DFT results

When the reaction Si-O + H2O → Si-OH + H-O of one molecule with one Si-O bond in a-Si2N2O (at one 1.63 Å bond picked for a low transition state, with the attacked Si bonded to 3 O and 1 N, and the leaving O to 2 Si at an angle of 122° to the bond) is calculated with r2SCAN on r2SCAN+rVV10 geometries (remark: not checked against measurements; a learned potential made the glass), the encounter complex energy relative to the infinitely separated molecule and glass is -0.43 eV.
When the reaction Si-O + H2O → Si-OH + H-O of one molecule with one Si-O bond in Si27C18O45H54 model of organosilicate glass (SiCOH) with a methyl-to-silicon ratio of 2:3 (at one 1.62 Å bond picked as typical, with the attacked Si bonded to 3 O and 1 C, and the leaving O to 2 Si at an angle of 150° to the bond) is calculated with r2SCAN+rVV10 (remark: not checked against measurements; the glass is a bond-switching model), the encounter complex energy relative to the infinitely separated molecule and glass is -0.35 eV.
We ran PBE0-D3(BJ) on r2SCAN+rVV10 geometries on the reaction Si-H + H2 → Si-H + H2 of one molecule with one Si-H bond in hydrogenated amorphous silicon carbide (SiC:H) with 42% H (modelled as Si40C44H60) (at one 1.5 Å bond picked for a low product, with the attacked Si bonded to 1 H and 3 C, and the leaving H to 1 Si) (remark: not checked against measurements; the glass is a bond-switching model) and found that its encounter complex energy relative to the infinitely separated molecule and glass is -0.11 eV.
When the reaction Si-F + H2O → Si-OH + HF of one molecule with one Si-F bond in fluorosilicate glass (SiOF) with 7% F (modelled as Si36F8O68) (at one 1.58 Å bond picked for a low product, with the attacked Si bonded to 1 F and 3 O, and the leaving F to 1 Si) is calculated with rev-vdW-DF2 on r2SCAN+rVV10 geometries (remark: not checked against measurements; the glass is a bond-switching model), the encounter complex energy relative to the infinitely separated molecule and glass is -0.53 eV.
When the reaction Si-C + H2O → Si-OH + H-C of one molecule with one Si-C bond in CH2-bridged OSG (SiCOH) with CH2 at 25% of the bridging sites (modeled as Si32C16O48H32) (at one 1.87 Å bond picked as typical, with the attacked Si bonded to 2 O and 2 C, and the leaving C to 2 H and 2 Si at angles of 108°, 108° and 120° to the bond) is calculated with r2SCAN on r2SCAN+rVV10 geometries (remark: not checked against measurements; the glass is a bond-switching model), the encounter complex energy relative to the infinitely separated molecule and glass is -0.27 eV.
We ran r2SCAN+rVV10 on the reaction Si-CH3 + HF → Si-F + CH4 of one molecule with one Si-CH3 bond in hydrogenated amorphous silicon carbonitride (SiCN:H) with 39% H (modelled as Si36N22C28H54) (at one 1.85 Å bond picked for a low product, with the attacked Si bonded to 2 N and 2 C, and the leaving C to 3 H and 1 Si at angles of 108°, 110° and 114° to the bond) (remark: not checked against measurements; the glass is a bond-switching model) and found that its encounter complex energy relative to the infinitely separated molecule and glass is -0.13 eV.
We ran rev-vdW-DF2 on r2SCAN+rVV10 geometries on the reaction Si-H + H2O → Si-OH + H2 of one molecule with one Si-H bond in amorphous hydrogenated silicon-rich nitride (SiN:H) with 13 atomic percent hydrogen (simulation cell Si52N56H16) (at one 1.49 Å bond picked for a low transition state and for a low product, with the attacked Si bonded to 2 H and 2 N, and the leaving H to 1 Si) (remark: not checked against measurements; the glass is a bond-switching model) and found that its encounter complex energy relative to the infinitely separated molecule and glass is -0.42 eV.
When the reaction Si-O + HF → Si-F + H-O of one molecule with one Si-O bond in amorphous SiO_x network with stoichiometry x = 1.75 (represented by Si40O70) (at one 1.62 Å bond picked as typical, with the attacked Si bonded to 4 O, and the leaving O to 2 Si at an angle of 125° to the bond) is calculated with rev-vdW-DF2 on r2SCAN+rVV10 geometries (remark: not checked against measurements; the glass is a bond-switching model), the encounter complex energy relative to the infinitely separated molecule and glass is -0.39 eV.